Relaxed structures from a DFT study of Ga on Hf's site near the interface of amorphous HfO2 on amorphous InGa3Zn2O8

They can include metastable forms and reference structures, such as a clean host or a free molecule. Learned potentials proposed many of the starting structures, and made any amorphous part.

A periodic cell (Ga31Hf39In10O160Zn20, charge -1), relaxed in HSE06:
260
Lattice="11 0 0 0 11 0 0 0 25.96" pbc="T T T"
O 6.239 8.415 0.03
Ga 0.845 4.859 0.163
O 0.63 1.355 0.398
Ga 1.791 9.37 0.561
O 4.493 5.761 0.742
O 4.273 10.992 0.664
O 0.478 8.099 0.841
O 10.257 5.852 0.939
O 3.421 8.463 0.919
Zn 4.757 1.893 0.988
In 9.754 2.441 1.11
O 7.711 9.972 1.298
Zn 7.29 0.859 1.679
O 1.811 5.518 1.651
O 7.179 5.852 1.701
Zn 7.072 7.97 1.783
In 9.779 9.815 1.827
O 1.036 10.38 1.948
Ga 1.401 1.295 2.148
O 6.222 2.618 2.129
Zn 5.698 4.579 2.071
Ga 4.493 9.767 2.084
O 3.15 2.03 2.185
Ga 0.499 6.777 2.256
O 9.015 7.791 2.344
O 0.591 3.03 2.408
O 9.351 0.862 2.482
Ga 8.891 5.619 2.528
In 3.456 6.764 2.463
O 8.916 3.73 2.563
Zn 2.602 3.848 2.69
O 5.215 8.071 2.867
O 5.771 0.046 2.959
O 1.708 7.85 3.144
O 4.221 4.894 3.359
O 10.59 5.793 3.545
O 3.339 10.158 3.466
Zn 7.552 2.868 3.603
Zn 4.037 0.996 3.702
Ga 1.5 9.661 3.729
Ga 0.154 4.068 3.906
O 10.306 9.639 3.967
O 1.186 0.746 4.088
O 8.176 6.068 4.28
Ga 6.754 10.631 4.428
In 10.103 0.783 4.522
In 9.073 7.955 4.495
O 1.894 4.284 4.564
Ga 5.467 7.857 4.714
O 7.109 8.87 4.661
O 8.034 0.927 4.941
O 3.476 6.876 4.863
O 10.306 2.929 5.067
O 6.603 3.582 5.057
Ga 3.47 5.033 5.153
O 3.688 1.95 5.273
Ga 7.236 5.192 5.545
O 1.625 9.305 5.579
O 5.902 6.422 5.733
O 5.856 0.2 5.926
In 1.92 1.233 6.047
Zn 5.098 2.875 6.138
Ga 2.771 8.02 6.092
O 4.582 8.658 6.321
O 9.764 7.897 6.445
O 10.84 0.313 6.574
Zn 0.057 9.306 6.735
Ga 7.436 1.004 6.755
Ga 10.549 3.359 6.844
O 4.09 4.493 6.82
Ga 4.747 10.339 7.086
O 10.563 5.137 7.196
O 7.987 5.173 7.24
O 1.144 2.608 7.4
Zn 5.666 7.199 7.447
O 3.058 10.998 7.408
O 6.352 2.277 7.522
O 9.165 2.318 7.587
Ga 9.138 6.611 7.608
O 2.064 7.432 7.672
O 8.357 10.719 7.762
Ga 9.935 0.646 8.213
Zn 0.941 5.888 8.154
O 7.43 7.622 8.203
O 5.848 10.363 8.527
In 7.744 3.573 8.618
Ga 4.251 4.632 8.734
O 0.473 9.783 8.691
Ga 7.479 9.375 8.844
O 4.545 6.627 8.931
Ga 2.25 10.364 8.956
Zn 5.55 1.42 9.139
Zn 1.897 2.514 9.162
O 10.22 6.874 9.193
O 3.873 2.869 9.276
O 6.072 4.631 9.43
Ga 2.836 7.376 9.421
O 2.337 5.436 9.466
O 3.501 9.147 9.55
O 9.958 0.904 10.046
O 7.282 1.954 9.963
O 2.093 0.762 10.082
Ga 10.767 8.693 10.055
O 8.959 9.288 10.122
In 6.34 6.567 10.23
O 8.793 4.19 10.46
O 6.417 8.772 10.471
O 0.731 3.226 10.552
O 1.39 7.806 10.632
Ga 9.553 5.866 10.665
Ga 4.853 9.785 10.727
O 4.975 0.585 10.763
Ga 8.356 0.897 11.001
Ga 1.63 4.748 11.114
Zn 0.576 0.487 11.163
O 8.164 6.867 11.173
Zn 7.179 3.42 11.421
In 3.897 2.145 11.466
O 3.194 4.102 11.734
O 0.006 5.471 11.704
Ga 7.943 8.806 11.679
O 0.133 9.591 11.852
O 5.263 6.425 11.989
In 10.234 3.135 12.102
O 7.744 10.681 12.213
O 5.557 3.325 12.302
O 4.466 9.221 12.404
O 8.332 2.126 12.471
Ga 4.602 4.865 12.589
Ga 1.188 8.058 12.56
O 10.998 1.254 12.841
O 2.979 1.022 12.97
O 2.134 6.406 12.981
Zn 5.706 7.921 13.217
O 1.105 3.654 13.39
O 7.593 8.239 13.365
Zn 10.317 10.396 13.444
O 10.627 7.467 13.481
O 9.586 4.337 13.739
Zn 3.528 10.21 13.672
Hf 0.264 5.54 13.873
Hf 7.395 0.936 14.105
Hf 1.592 1.907 14.105
O 2.155 8.648 14.15
O 4.415 5.143 14.42
Zn 8.938 7.515 14.532
Hf 3.202 6.851 14.748
O 8.861 10.748 14.723
O 5.779 2.249 14.85
O 4.913 7.957 14.987
O 0.452 10.703 15.053
O 6.061 10.726 15.23
O 8.534 2.183 15.314
Ga 5.582 4.032 15.353
O 1.656 5.623 15.399
O 3.019 2.521 15.511
O 3.256 10.685 15.537
O 7.147 5.033 15.588
O 10.048 5.958 15.615
Hf 8.96 4.179 15.733
O 0.486 2.075 15.805
Hf 9.937 0.845 16.106
Hf 4.58 1.099 16.099
O 7.935 7.94 16.142
Hf 1.574 9.438 16.128
Hf 6.142 8.91 16.415
O 2.691 7.651 16.621
O 10.978 8.103 16.732
O 10.909 4.085 17.022
Hf 0.634 6.178 17.071
Hf 1.8 2.993 17.154
O 5.3 4.054 17.172
O 10.08 10.385 17.512
O 5.908 1.241 17.629
O 5.475 7.233 17.561
O 8.397 4.313 17.697
Hf 9.11 8.501 17.741
Hf 6.767 5.624 17.828
O 9.487 1.825 17.887
O 3.463 1.884 17.895
O 4.934 9.723 17.939
O 7.468 9.727 17.886
O 2.171 10.055 17.9
O 2.123 4.837 18.026
Hf 3.658 8.102 18.438
O 1.025 1.77 18.586
O 8.203 6.862 18.684
Hf 5.231 2.843 18.838
Hf 10.009 3.65 18.86
O 10.721 5.764 18.902
O 1.639 7.523 19.022
Hf 6.372 10.942 19.204
Hf 10.045 0.425 19.253
Hf 2.64 0.49 19.303
O 6.083 4.757 19.497
O 10.104 8.431 19.556
O 3.819 6.45 19.666
O 6.881 2.1 19.819
Hf 1.751 5.63 19.917
O 4.591 0.945 19.997
O 3.249 9.424 20.11
O 8.33 10.805 20.115
O 0.752 10.776 20.172
O 0.693 3.909 20.318
O 8.836 4.529 20.265
O 9.843 2.084 20.45
Hf 9.426 6.509 20.429
O 4.14 3.455 20.454
Hf 0.934 8.769 20.516
O 6.113 9.757 20.926
O 2.338 1.591 21.144
Hf 4.708 5.339 21.186
Hf 7.557 3.298 21.273
O 0.373 6.792 21.279
O 8.033 7.695 21.334
Hf 0.54 2.3 21.503
O 2.63 5.606 21.747
Hf 8.068 9.64 21.799
Hf 4.351 9.061 21.867
O 10.233 9.481 21.934
Hf 4.178 2.011 22.001
O 6.596 4.926 22.02
O 5.26 7.195 22.018
O 2.256 8.447 22.152
O 6.19 2.167 22.52
O 9.094 5.725 22.498
O 4.225 10.973 22.539
O 8.665 2.813 22.912
O 4.201 3.977 22.91
Hf 7.204 6.697 22.953
O 0.457 3.464 23.12
Hf 1.607 6.778 23.068
O 0.399 0.94 23.239
O 7.12 8.741 23.47
O 8.638 10.756 23.491
Hf 10.63 10.159 23.732
Hf 9.653 4.351 23.83
O 3.146 1.715 24.028
O 0.314 8.219 23.973
O 4.239 8.933 24.025
Hf 7.083 2.232 24.403
O 3.07 6.368 24.417
O 0.276 5.799 24.5
O 5.758 5.984 24.476
Hf 3.912 10.869 24.566
O 6.073 0.333 24.717
Hf 1.251 2.175 24.664
Hf 4.115 4.497 24.78
O 8.413 6.713 24.754
O 8.004 3.988 24.997
O 1.916 10.314 24.973
Hf 7.475 9.943 25.132
O 5.401 3.028 25.41
Hf 10.17 7.371 25.391
Hf 4.599 7.467 25.362
O 10.65 3.502 25.523
O 2.304 3.83 25.46
O 9.587 9.434 25.497
Zn 7.204 5.527 25.792
O 8.214 1.362 25.895

A periodic cell (Ga31Hf39In10O160Zn20, net moment 1 μB), relaxed in HSE06:
260
Lattice="11 0 0 0 11 0 0 0 25.96" pbc="T T T"
O 6.235 8.427 0.021
Ga 0.844 4.864 0.157
O 0.628 1.358 0.396
Ga 1.787 9.38 0.559
O 4.489 5.763 0.736
O 4.277 10.997 0.666
O 0.46 8.12 0.849
O 10.257 5.861 0.932
O 3.416 8.47 0.915
Zn 4.755 1.899 0.98
In 9.751 2.441 1.099
O 7.709 9.976 1.294
O 1.807 5.521 1.649
Zn 7.286 0.859 1.685
O 7.171 5.858 1.693
Zn 7.061 7.975 1.773
In 9.778 9.81 1.824
O 1.04 10.386 1.957
Ga 1.402 1.296 2.143
O 6.208 2.626 2.133
Zn 5.686 4.589 2.058
Ga 4.485 9.774 2.089
O 3.149 2.034 2.188
Ga 0.498 6.783 2.251
O 8.999 7.793 2.345
O 0.592 3.029 2.405
O 9.348 0.86 2.474
O 8.906 3.736 2.541
Ga 8.888 5.624 2.512
In 3.453 6.767 2.451
Zn 2.604 3.853 2.695
O 5.204 8.076 2.867
O 5.77 0.049 2.975
O 1.712 7.849 3.143
O 4.218 4.907 3.368
O 10.585 5.801 3.538
O 3.338 10.167 3.48
Zn 7.54 2.894 3.59
Zn 4.049 1.011 3.698
Ga 1.506 9.652 3.734
Ga 0.154 4.078 3.887
O 10.3 9.633 3.977
O 1.171 0.747 4.094
O 8.177 6.052 4.277
Ga 6.742 10.626 4.45
In 10.087 0.785 4.503
In 9.048 7.952 4.487
O 1.887 4.289 4.571
Ga 5.438 7.854 4.716
O 7.087 8.864 4.679
O 8.028 0.92 4.947
O 3.477 6.891 4.881
O 10.255 2.958 5.034
O 6.615 3.559 5.088
Ga 3.461 5.045 5.164
O 3.691 1.952 5.281
Ga 7.226 5.189 5.536
O 1.62 9.285 5.595
O 5.899 6.42 5.728
O 5.864 0.192 5.968
In 1.922 1.216 6.024
Ga 2.767 8.008 6.131
Zn 5.078 2.895 6.16
O 9.743 7.88 6.441
O 4.581 8.656 6.361
O 10.818 0.306 6.57
Zn 0.016 9.305 6.691
Ga 7.433 1.043 6.752
Ga 10.486 3.382 6.798
O 4.085 4.519 6.846
Ga 4.755 10.339 7.123
O 7.973 5.179 7.244
O 1.084 2.618 7.32
O 10.565 5.121 7.306
Zn 5.678 7.2 7.438
O 3.049 10.985 7.396
O 6.33 2.288 7.552
O 9.121 2.311 7.556
Ga 9.151 6.598 7.616
O 2.093 7.376 7.717
O 8.316 10.736 7.785
Ga 9.911 0.643 8.19
O 7.433 7.617 8.231
Zn 0.962 5.86 8.283
In 7.724 3.581 8.602
O 5.803 10.367 8.617
O 0.447 9.751 8.666
Ga 4.24 4.636 8.784
O 4.593 6.619 8.946
Ga 7.473 9.38 8.855
Ga 2.223 10.302 8.9
Zn 1.811 2.623 9.026
Zn 5.488 1.509 9.185
O 3.809 2.846 9.177
O 10.243 6.883 9.208
Ga 2.879 7.359 9.456
O 6.073 4.588 9.57
O 2.412 5.425 9.614
O 3.491 9.146 9.571
O 1.976 0.739 9.975
O 9.929 0.97 10.02
O 7.221 2.018 10.029
Ga 10.759 8.663 10.031
O 8.973 9.298 10.117
In 6.365 6.589 10.234
O 8.919 4.146 10.38
O 6.448 8.782 10.49
O 1.387 7.795 10.626
Ga 9.605 5.848 10.667
Ga 4.894 9.85 10.677
O 4.867 0.672 10.797
O 1.172 3.109 10.771
Ga 8.335 0.929 11.003
Zn 0.496 0.413 11.13
In 3.321 1.936 11.223
O 8.198 6.83 11.172
Zn 7.285 3.498 11.389
Ga 1.882 4.763 11.416
O 3.57 3.95 11.743
O 0.018 5.294 11.689
Ga 7.988 8.81 11.674
O 0.11 9.566 11.851
O 5.264 6.507 12.008
In 10.31 3.136 12.055
O 7.736 10.691 12.199
O 4.527 9.271 12.368
O 8.334 2.145 12.462
Ga 1.194 8.005 12.513
Ga 4.659 4.97 12.705
O 10.973 1.266 12.799
O 2.194 6.253 12.841
O 2.834 0.891 12.938
O 6.361 4.185 12.878
Zn 5.758 8.023 13.221
O 1.252 3.659 13.358
O 10.654 7.375 13.4
O 7.659 8.242 13.357
Zn 10.349 10.396 13.45
Zn 3.528 10.168 13.649
O 9.685 4.217 13.797
Hf 0.267 5.486 13.88
Hf 7.419 0.914 14.092
Hf 1.561 1.863 14.121
O 2.162 8.568 14.074
O 4.392 5.161 14.511
Zn 8.953 7.458 14.541
O 5.751 2.278 14.714
O 8.904 10.742 14.708
Hf 3.231 6.875 14.766
O 4.932 7.976 14.973
O 0.528 10.767 15.025
O 6.089 10.745 15.217
O 8.493 2.162 15.342
Ga 5.677 4.055 15.327
O 1.655 5.673 15.38
O 2.995 2.46 15.488
O 3.308 10.637 15.52
O 7.209 5.067 15.632
O 10.037 5.964 15.594
O 0.429 2.143 15.784
Hf 9.001 4.146 15.776
Hf 9.938 0.855 16.112
Hf 4.591 1.107 16.059
O 7.948 7.962 16.133
Hf 1.592 9.453 16.137
Hf 6.156 8.917 16.433
O 2.731 7.685 16.604
O 10.997 8.112 16.699
O 10.912 4.116 17.024
Hf 1.803 3.003 17.143
O 5.346 4.03 17.14
Hf 0.635 6.188 17.077
O 5.494 7.231 17.549
O 10.114 10.388 17.494
O 5.901 1.238 17.593
O 8.416 4.296 17.726
Hf 9.122 8.512 17.733
Hf 6.796 5.621 17.829
O 9.496 1.828 17.885
O 3.469 1.9 17.874
O 7.488 9.745 17.877
O 2.159 10.092 17.879
O 2.132 4.848 18.003
O 4.951 9.714 17.953
Hf 3.682 8.092 18.447
O 1.032 1.794 18.561
O 8.226 6.867 18.67
Hf 5.239 2.846 18.82
Hf 10.033 3.651 18.882
O 10.733 5.77 18.906
O 1.651 7.524 18.994
Hf 6.377 10.955 19.203
Hf 10.048 0.42 19.252
Hf 2.649 0.513 19.296
O 6.098 4.748 19.491
O 10.121 8.445 19.54
O 3.831 6.443 19.655
O 6.886 2.095 19.797
Hf 1.761 5.633 19.915
O 4.597 0.95 19.977
O 3.246 9.426 20.093
O 8.335 10.811 20.108
O 0.764 10.787 20.157
O 0.714 3.911 20.316
O 8.859 4.533 20.28
O 9.865 2.082 20.44
O 4.151 3.459 20.444
Hf 9.438 6.521 20.435
Hf 0.951 8.779 20.505
O 6.115 9.77 20.916
O 2.346 1.599 21.128
Hf 4.715 5.34 21.191
Hf 7.547 3.306 21.26
O 0.387 6.803 21.265
O 8.037 7.705 21.323
Hf 0.549 2.298 21.511
O 2.639 5.619 21.741
Hf 8.071 9.65 21.796
Hf 4.354 9.07 21.864
O 10.241 9.491 21.923
Hf 4.182 2.022 22.001
O 6.603 4.936 22.016
O 5.263 7.205 22.006
O 2.262 8.457 22.143
O 6.193 2.174 22.505
O 9.106 5.751 22.501
O 4.225 10.982 22.531
O 8.667 2.826 22.892
O 4.205 3.985 22.904
Hf 7.208 6.711 22.951
O 0.466 3.471 23.118
Hf 1.611 6.788 23.067
O 0.407 0.946 23.233
O 7.12 8.753 23.46
O 8.642 10.766 23.483
Hf 10.633 10.165 23.726
Hf 9.658 4.356 23.819
O 3.151 1.723 24.021
O 0.321 8.228 23.969
O 4.24 8.941 24.017
Hf 7.085 2.24 24.396
O 3.071 6.375 24.411
O 0.278 5.806 24.494
O 5.758 5.994 24.47
Hf 3.916 10.877 24.563
O 6.072 0.342 24.707
Hf 1.255 2.18 24.666
Hf 4.117 4.505 24.778
O 8.407 6.732 24.755
O 8.008 3.995 24.984
O 1.918 10.326 24.973
Hf 7.476 9.953 25.128
O 5.404 3.036 25.404
Hf 10.169 7.378 25.383
Hf 4.598 7.477 25.357
O 10.651 3.507 25.516
O 2.306 3.835 25.459
O 9.586 9.442 25.487
Zn 7.206 5.532 25.784
O 8.206 1.367 25.892

A periodic cell (Ga31Hf39In10O160Zn20, charge +1), relaxed in HSE06:
260
Lattice="11 0 0 0 11 0 0 0 25.96" pbc="T T T"
O 6.309 8.382 0.005
Ga 0.845 4.861 0.207
O 0.619 1.341 0.383
Ga 1.806 9.345 0.569
O 4.503 5.754 0.721
O 4.282 10.995 0.664
O 0.597 7.985 0.773
O 3.458 8.471 0.918
Zn 4.739 1.901 1.002
O 10.253 5.841 0.958
In 9.718 2.439 1.105
O 7.686 9.971 1.325
Zn 7.259 0.859 1.723
O 1.819 5.499 1.692
O 7.178 5.872 1.715
Zn 7.078 7.974 1.802
In 9.757 9.841 1.86
O 0.993 10.349 1.936
Ga 1.379 1.29 2.139
O 6.204 2.62 2.145
Zn 5.711 4.585 2.112
Ga 4.49 9.782 2.103
O 3.128 2.028 2.184
Ga 0.497 6.771 2.273
O 9.053 7.811 2.336
O 0.563 3.021 2.397
O 9.319 0.875 2.488
O 8.872 3.72 2.548
Ga 8.891 5.6 2.537
In 3.451 6.775 2.46
Zn 2.615 3.844 2.706
O 5.209 8.084 2.869
O 5.755 0.055 3.006
O 1.696 7.859 3.147
O 4.22 4.922 3.368
O 3.31 10.181 3.456
Zn 7.543 2.862 3.636
O 10.583 5.783 3.555
Zn 4.03 1.014 3.706
Ga 1.486 9.661 3.737
Ga 0.163 4.066 3.897
O 10.282 9.658 4.002
O 1.158 0.754 4.072
O 8.171 6.07 4.281
In 10.077 0.806 4.521
In 9.044 7.964 4.493
Ga 6.733 10.654 4.489
O 1.895 4.268 4.57
Ga 5.437 7.881 4.718
O 7.09 8.889 4.674
O 3.465 6.904 4.879
O 8.014 0.969 4.957
O 10.24 2.97 5.047
O 6.588 3.59 5.084
Ga 3.456 5.06 5.161
O 3.691 1.962 5.281
Ga 7.218 5.207 5.55
O 1.612 9.308 5.591
O 5.902 6.452 5.73
O 5.881 0.223 6.014
In 1.907 1.256 6.014
Ga 2.756 8.026 6.13
Zn 5.072 2.91 6.175
O 4.566 8.696 6.339
O 9.732 7.897 6.446
O 10.809 0.329 6.559
Zn 0.006 9.323 6.676
Ga 7.46 1.093 6.787
Ga 10.45 3.4 6.816
O 4.072 4.536 6.83
Ga 4.734 10.37 7.135
O 1.054 2.637 7.32
O 10.547 5.139 7.326
O 7.968 5.187 7.255
O 3.029 0.029 7.387
Zn 5.674 7.25 7.426
O 6.336 2.327 7.574
O 9.101 2.317 7.587
Ga 9.14 6.611 7.617
O 2.042 7.421 7.707
O 8.318 10.76 7.819
Ga 9.939 0.636 8.213
O 7.428 7.636 8.246
Zn 0.934 5.895 8.3
O 5.786 10.355 8.632
In 7.714 3.622 8.674
O 0.388 9.835 8.669
Ga 4.225 4.697 8.757
O 4.556 6.674 8.892
Ga 7.473 9.397 8.871
Ga 2.183 10.366 8.887
Zn 1.784 2.679 9.022
Zn 5.5 1.597 9.19
O 3.779 2.907 9.151
O 10.2 6.928 9.22
Ga 2.859 7.404 9.438
O 6.031 4.646 9.521
O 3.451 9.194 9.512
O 2.386 5.481 9.615
O 1.967 0.799 9.978
O 9.937 1.006 10.045
Ga 10.732 8.709 10.029
O 7.206 2.096 10.109
In 6.346 6.618 10.2
O 8.954 9.344 10.171
O 8.882 4.201 10.439
O 6.426 8.801 10.494
O 1.357 7.86 10.608
Ga 4.881 9.902 10.57
O 4.859 0.717 10.745
Ga 9.557 5.908 10.688
O 1.118 3.181 10.755
Ga 8.327 0.94 10.988
Zn 0.512 0.473 11.162
In 3.359 2.013 11.17
O 8.153 6.888 11.231
Ga 1.875 4.827 11.416
Zn 7.325 3.514 11.597
O 3.547 4.003 11.739
O 10.99 5.384 11.687
Ga 7.921 8.855 11.711
O 5.077 6.55 11.85
O 0.139 9.634 11.875
In 10.335 3.157 12.024
O 7.634 10.735 12.181
O 4.443 9.343 12.261
O 8.474 2.101 12.48
Ga 1.19 8.078 12.496
Ga 4.824 4.934 12.603
O 2.119 6.337 12.828
O 2.898 1.025 12.931
O 0.098 1.293 12.889
O 6.324 4.058 13.048
Zn 5.613 8.01 13.01
O 1.27 3.811 13.291
O 10.609 7.485 13.425
O 7.5 8.298 13.409
Zn 10.456 10.43 13.507
Zn 3.539 10.279 13.555
O 9.692 4.25 13.78
Hf 0.202 5.577 13.841
Hf 7.445 0.942 14.047
Hf 1.674 2.082 14.061
O 2.194 8.588 14.063
O 4.387 5.133 14.435
Zn 8.925 7.574 14.479
O 8.904 10.755 14.644
Hf 3.208 6.747 14.661
O 5.814 2.159 14.818
O 4.895 7.909 14.825
Ga 5.798 4.036 15.086
O 6.143 10.691 15.231
O 8.561 2.165 15.331
O 1.639 5.585 15.306
O 0.385 10.505 15.263
O 3.059 2.47 15.537
O 3.369 10.656 15.451
O 7.25 5.134 15.6
O 10.047 6.006 15.642
O 0.513 2.01 15.717
Hf 9.015 4.168 15.746
Hf 1.802 9.396 16.043
Hf 9.927 0.798 16.097
Hf 4.681 1.091 16.119
O 8.044 8.175 16.148
Hf 6.152 8.803 16.092
O 2.76 7.526 16.57
O 0.165 8.058 16.783
O 5.433 3.977 17.024
O 10.937 4.027 16.991
Hf 0.752 6.079 17.047
Hf 1.813 2.889 17.143
O 5.481 7.215 17.444
O 9.637 10.293 17.539
O 5.937 1.232 17.715
O 8.409 4.246 17.687
Hf 6.768 5.604 17.749
Hf 9.411 8.284 17.677
O 5.011 9.74 17.7
O 2.436 9.956 17.84
O 9.55 1.772 17.89
O 3.503 1.88 17.93
O 2.152 4.769 17.994
O 6.427 9.617 18.08
Hf 3.68 7.993 18.427
O 1.055 1.562 18.468
O 8.237 6.831 18.601
Hf 5.244 2.938 18.778
Hf 9.995 3.605 18.837
O 10.726 5.759 18.847
O 1.681 7.489 19.034
Hf 10.101 0.359 19.242
Hf 2.687 0.436 19.302
O 6.048 4.806 19.428
Hf 6.402 0.195 19.493
O 3.816 6.366 19.616
O 10.117 8.397 19.57
O 6.909 2.192 19.845
Hf 1.753 5.579 19.914
O 3.479 9.369 20.05
O 0.843 10.631 20.041
O 4.609 0.973 20.077
O 8.352 10.765 20.087
O 0.698 3.851 20.23
O 8.839 4.479 20.228
O 9.899 1.994 20.445
O 4.147 3.467 20.438
Hf 9.412 6.453 20.413
Hf 0.922 8.691 20.564
O 2.306 1.591 21.104
O 6.188 9.883 21.119
Hf 4.697 5.332 21.191
O 0.358 6.721 21.272
O 8.06 7.683 21.31
Hf 7.578 3.337 21.359
Hf 0.531 2.328 21.553
O 2.625 5.593 21.731
Hf 8.145 9.616 21.845
Hf 4.394 9.069 21.89
O 10.317 9.515 21.924
Hf 4.145 2.037 22.027
O 6.574 4.927 22.003
O 5.294 7.207 21.987
O 2.282 8.412 22.122
O 9.061 5.649 22.418
O 6.177 2.166 22.515
O 4.144 10.987 22.539
O 4.193 3.993 22.913
Hf 7.232 6.681 22.947
O 8.661 2.833 22.972
O 0.431 3.515 23.135
Hf 1.618 6.747 23.092
O 0.426 0.957 23.241
O 7.28 8.68 23.524
O 8.709 10.743 23.514
Hf 10.698 10.161 23.77
Hf 9.602 4.423 23.925
O 0.293 8.189 23.938
O 3.128 1.733 24.039
O 4.283 8.941 24.032
Hf 7.062 2.199 24.425
O 3.105 6.381 24.395
O 0.3 5.795 24.523
O 5.793 5.982 24.463
Hf 3.895 10.873 24.569
O 6.062 0.298 24.672
Hf 1.235 2.218 24.679
O 8.526 6.471 24.696
Hf 4.121 4.502 24.804
O 1.896 10.27 24.957
O 7.994 3.907 25.102
Hf 7.507 9.976 25.17
O 5.383 3.004 25.405
Hf 10.187 7.369 25.41
Hf 4.641 7.473 25.373
O 10.647 3.507 25.546
O 2.305 3.85 25.475
O 9.624 9.412 25.54
Zn 7.187 5.49 25.817
O 8.183 1.268 25.888
